r2SCAN predicts that tetragonal Pt₉TaSc₂ (P4/mmm, no. 123) has a reflectance (450 nm) of 61 %, a reflectance (550 nm) of 60 %, a reflectance (633 nm) of 55 % and a reflectance (650 nm) of 55 %.